DFT results

At the DFT-HSE06 level, neutral Va<sub>Ti</sub> (14-fold site) in titanium platinum silicide Ti<sub>3</sub>Pt<sub>4</sub>Si<sub>4</sub> (C2/m) (33-site supercell) shows an average DOS within approximately ±0.4 eV of the Fermi level of 0.288 states/eV per atom. At the DFT-PBEsol level, the strontium calcium telluride SrCa<sub>2</sub>Te<sub>3</sub> (P-3m1) shows a second-order elastic constant C<sub>13</sub> of 27.35 GPa, a second-order elastic constant C<sub>33</sub> of 62.15 GPa, a second-order elastic constant C<sub>44</sub> of 31.78 GPa, a VRH Poisson's ratio of 0.244, a v<sub>L</sub> (polycrystal) of 3.904 km/s and a transverse elastic wave velocity in the polycrystal of 2.273 km/s. At the HSEsol level, a free-standing 2D crystal of VSn<sub>3</sub>S<sub>3</sub>Se<sub>5</sub> (Pm) (2 monolayers) shows a largest atomic spin magnetic moment of 1.209 Bohr magnetons. According to DFT (LDA), neutral Va<sub>Zn</sub> in ZnN<sub>2</sub>O<sub>6</sub> (Pa-3) (36-site supercell, all Δμ = 0 relative to the elemental phases) (remark: doubtful: it includes the strain energy of another functional's geometry) has an energy of formation of 5.77 eV. According to DFT-HSE06, In<sub>Sn</sub> (site 1 of 2) in molybdenum rhenium tin sulfide MoReSn<sub>2</sub>S<sub>8</sub> (P1) (1 out of 6) has an average DOS within approximately ±0.4 eV of the Fermi level of 0.229 states/eV per atom. According to BEEF-vdW, ordered Ga<sub>0.2</sub>Al<sub>0.8</sub>N (Imm2) has a mean atomic volume of 10.9 Å3/atom. According to PET-OMat-S (machine-learned potential), the (11-20) surface of Ti4SnC2Se (P-6m2) (6.4 Å film) has a surface formation energy of 1.89 J m-2. According to r²SCAN+rVV10, a (11-20) slab of barium scandium iridium oxide BaScIrO<sub>6</sub> (P312) (5.3 Å thick film) has a valence band maximum below the vacuum level of 6.15 eV.